{"formula": "aqueous cleavage of the Si-N bond of Si(OH)2-NH in the ring Si(OH)2NH(SiH2NH)3 (a cluster model of silicon nitride) by HF with H3O⁺", "case": "3 further explicit waters, etchant at 1 mol/L, its parts already together, associative path", "xc": "ωB97M-V/SMD//B3LYP-D4", "remark": "this method missed its lab check; ωB97M-V's Si-N barriers are far below those from measured etch rates", "ΔG‡ at 25 °C (maximum rise in G from the reactants or any prior minimum) [kJ/mol]": 27.5, "log10 of the reaction rate per bond in 1/s from the Eyring equation at 25 °C with the preassociated etchant complex at 1 M": 8.0}
{"formula": "ethylenediamine-assisted hydrolysis of the Si–N bond in the silicon nitride cluster model Si(NHSiH3)2F-NHSiH3 in aqueous solution", "case": "3 further explicit waters, etchant at 1 mol/L, a second alternative to the lowest path found, associative path", "xc": "LC-ωPBE-D3(BJ)/SMD//B3LYP-D4", "remark": "this method missed its lab check; ωB97M-V's Si-N barriers are far below those from measured etch rates", "ΔG‡ at 25 °C (maximum rise in G from the reactants or any prior minimum) [kJ/mol]": 50.1}